According to GGA-PBEsol, Pb$_2$SnNbO$_6$ in R3m has a ΔE$_f$ of -1.72 eV per atom.
According to rVV10, CdCoS2 in P-4m2, tetragonal (remark: not the ground state) has a ΔE$_f$ of -0.14 eV per atom.
At the AM05 level, LaCu$_4$Zn$_2$ in I4/mmm (remark: doubtful: it includes the strain energy of another functional's geometry) shows a ΔE$_f$ of -0.18 eV per atom.
At the optB88-vdW level, ZnIn$_4$P$_4$S in R3m (remark: doubtful: it includes the strain energy of another functional's geometry) shows a ΔE$_f$ of -0.33 eV per atom.
At the rVV10 level, Zn$_7$SeTe$_6$ in R3m (remark: doubtful: it includes the strain energy of another functional's geometry) shows a ΔE$_f$ of -0.45 eV per atom.
According to r²SCAN+D3(BJ)-ATM, Fr$_2$AgBiBr$_2$Cl$_4$ in I4/mmm has a ΔE$_f$ of -1.56 eV per atom.
At the LDA level, Ta3Ir4Cu in Pmmm (remark: doubtful: it includes the strain energy of another functional's geometry) shows a ΔE$_f$ of -0.44 eV per atom.
According to r²SCAN, SrCaAu2Sn2 in P-3m1 has a ΔE$_f$ of -0.78 eV per atom.